| Crystal | Space group | Case | Functional | Remark | Result | measured |
|---|---|---|---|---|---|---|
| calcium tellurate (CaTeO4) | No. 60 | - | DD-r2SCANH | - | calculated widest gap near the Fermi level 6.188 eV; calculated gap between filled and empty levels 6.188 eV | - |
| Ag2Br6Mo | No. 148 | nanosheet, 1 layer thick | LDA | - | density of states within about 0.2 eV of the Fermi level 0.620 states/eV per atom; spin polarisation near the Fermi level 99.43 %; largest spin moment on one atom 1.678 μB | - |
| MnO4Ti | No. 119 | (100) facet, thickness t = 3.7 Å | vdW-DF-C09 | doubtful: it includes the strain energy of another functional's geometry | surface energy 0.88 J/m2 | - |
| BaB2SnO6 | R-3 | In substituting for Sn, 1 in 4 | HSE06 | - | calculated widest gap near the Fermi level 5.204 eV; calculated gap between filled and empty levels 0.000 eV; net spin moment of the cell 1 μB; largest spin moment on one atom 0.096 μB | - |
| ordered CuAlSTe0.5Se0.5 | No. 6 | - | r2SCAN | - | calculated band gap 0.47 eV | - |
| F4FeMg | No. 15 | - | r2SCAN+rVV10 | - | calculated widest gap near the Fermi level 2.091 eV; calculated gap between filled and empty levels 1.103 eV | - |
| HfTiN2 | I41/amd | - | PBEsol | - | reflectance at 589 nm 82.42 %; refractive index at 589 nm 0.428; extinction coefficient at 589 nm 2.775; refractive index at 193 nm 2.351; extinction coefficient at 193 nm 1.768 | - |
| ClSV | No. 12 | nanosheet, 1 layer thick | optPBE-vdW | - | electron affinity 5.16 eV | - |
| diantimony trisulfide (Sb2S3) | - | nanosheet | LDA | - | ionization energy 5.58 eV | - |
| ordered InTe0.625Se0.125S0.25 | - | nanosheet | GAM | doubtful | electron affinity 4.16 eV | - |
| GaMgY3Zn | No. 8 | - | SevenNet-l3i5 (machine-learned potential) | - | volume 24.1 Å³/atom | - |
| AlCa4Sc4Zn15 | No. 160 | - | HSE06 | doubtful: the average over energy may be far from the value at the Fermi level itself, and can even change the other way | density of states within about 0.4 eV of the Fermi level 0.394 states/eV per atom | - |
| Sb3Sc2Y3 | No. 193 | - | r2SCAN+SOC | - | density of states within about 0.4 eV of the Fermi level 0.763 states/eV per atom | - |
| two-layer pseudowollastonite (monocalcium silicate) | - | B_{Si} (site 1 of 2), 1-in-6 replacement | evGW0@r2SCAN | - | calculated gap between filled and empty levels 4.298 eV | - |
| ordered Ba0.5Ca1.5Ge | No. 26 | (110) facet, thickness t = 13.0 Å | optPBE-vdW | doubtful: it includes the strain energy of another functional's geometry | surface energy 0.69 J/m2 | - |
| GeMnSc | No. 129 | - | BEEF-vdW | - | net magnetic moment 0.74 μB/atom | - |
| Ag2BeSSnTe3 | No. 1 | - | HSE06 | - | energy of mixing from BeAg2SnS4 and BeAg2SnTe4 in the I-4 structure 17.88 meV/atom | - |
| Ag6GaAl | P4/mmm | Cd substituting for Ag (next to 8 Ag and 4 Ga), 1 in 24 | vdW-DF-cx | doubtful: it includes the strain energy of another functional's geometry | substitution energy 0.03 eV | - |
| Sc2As | P4/nmm | (001) surface, 22.3 Å film | vdW-DF-cx | - | density of states within about 0.2 eV of the Fermi level 0.898 states/eV per atom | - |
| Au2BaSe4V | No. 23 | (001) facet, thickness t = 8.3 Å | r2SCAN | - | mean distance to the nearest neighbour 2.509 Å; distance between the film's outermost nuclei 7.121 Å; shortest distance between two atoms 2.371 Å | - |
| IrRhSi2Zn4 | No. 187 | (11-20) facet, thickness t = 6.0 Å | r2SCAN | doubtful: the cell's symmetry or starting geometry may have kept it from a lower structure | surface energy 1.58 J/m2 | - |
| PRuSr | No. 129 | Ru_{i}^0, 24-site supercell, all Δμ = 0 relative to the elemental phases | r2SCAN+rVV10 | - | formation energy 1.80 eV | - |
| AsPRh | No. 1 | H_{i}^0, 36-site supercell, all Δμ = 0 relative to the elemental phases | r2SCAN | - | formation energy 1.14 eV | - |
| InSbSe3 | No. 156 | nanosheet, 3-layer slab | r2SCAN+D3(BJ)-ATM | - | cleavage energy 0.30 J/m2 | - |
| Y3Zn11 | C2/m | neutral Y interstitial, 28-atom cell, Y-rich | r2SCAN | - | formation energy 2.25 eV | - |
| HP-clinoenstatite magnesium metasilicate | - | C_{Si}, 1-in-8 replacement | HSE06 | - | calculated widest gap near the Fermi level 6.716 eV; calculated gap between filled and empty levels 6.716 eV | undoped MgSiO3 (enstatite, Pbca): band gap 8.8 eV (300 K, normal-incidence specular reflectance) |
| In2O5Sr2 | No. 12 | (100) facet, thickness t = 4.8 Å | HSE06 | - | ionization energy 4.55 eV | - |
| CsCl-type cobalt monosilicide | - | Sn_{Co}, 1-in-16 replacement | r2SCAN | doubtful: the cells may differ in a second way, such as a distortion that only some of them made, so their differences needn't come from the stated change | mean distance from the doped site to its 8 nearest neighbours 2.688 Å; change in volume per atom 8.714 % | - |
| Pb4SeSnTe4 | No. 107 | - | HSE06 | - | calculated widest gap near the Fermi level 0.701 eV; calculated gap between filled and empty levels 0.701 eV | - |
| AsRhSr | No. 194 | (11-20) facet, thickness t = 8.3 Å | HSE06 | - | density of states within about 0.2 eV of the Fermi level 0.524 states/eV per atom | - |
| Ag2GeHgS3Se | No. 8 | (010) facet, thickness t = 15.9 Å | HSE06 | - | ionization energy 6.64 eV | - |
| Ni4Au2Si7 | C2/m | (001) surface, 14.9 Å film | r2SCAN+SOC | doubtful: it includes the strain energy of another functional's geometry | surface energy 1.95 J/m2 | - |